First-principles data

Crystal	Case	Functional	Remark	Result
bixbyite indium oxide	Be_In-Vac_In associate, in the lowest form on its migration path	HSE	the pair may not be bound; a rival form or path lies close; not checked against measurements	lowest eigenvalue of the elastic dipole tensor in charge state -4, with the Fermi level at the VBM (positive for lattice expansion) 3.2 eV; intermediate principal value of the elastic dipole tensor (positive = expansive) for charge state -4, Fermi level at the VBM 7.5 eV; maximum eigenvalue of the elastic dipole tensor Pij for q = -4 and EF = E_VBM (positive = expansive) 11.3 eV
gas-phase reaction ZrCl3 → ZrCl2 + Cl	-	ωB97M-V//PBE0-D3(BJ) in PySCF	not checked against measurements; a ground state's spin is unsure	reaction enthalpy ΔrH at T = 298 K 512.2 kJ mol⁻¹
amorphous SiO2 of ordinary density, built by bond switching	one CO2 molecule	transition-state theory on r2SCAN on r2SCAN+rVV10 geometries	not checked against measurements; the glass is a bond-switching model; may hold only below about 10^4 Pa; uncertain by an order of magnitude or more; a real film may be far more permeable	log10 permeability in mol/(m s Pa) at 25 °C (dilute-gas limit, median of 5 cells) -32.6
Al(CH₃)Cl* → AlCl* + CH₃* on Mo(110)	-	r2SCAN+rVV10//rev-vdW-DF2	the same calculation in rev-vdW-DF2 missed its lab check; a pose with a barely broken bond is lower	activation energy from the adsorbed reactant 0.28 eV